DFT results

Ag3K2NaSb2 (R-3m) / PBEsol (remark: without LO-TO splitting) / highest phonon wavenumber at q = 0 (without LO–TO splitting): 206 cm⁻¹
NTaTi (P31m) / MACE-MPA-0 (machine-learned potential) (remark: without LO-TO splitting) / highest phonon wavenumber at q = 0 (without LO–TO splitting): 519 cm⁻¹